Calculated properties

* H_O in low-density a-InGaZnO4 (5.53 g/cm³), defect charge +1, H bridging Ga and In at 1.66 and 1.92 Å respectively, H to nearest O 2.65 Å: r²SCAN (remark: a learned potential made the glass; this method's wavenumbers just missed their lab check) largest harmonic wavenumber of the hydrogen vibrations 1599 cm-1, net charge on H by Bader partitioning -0.45 e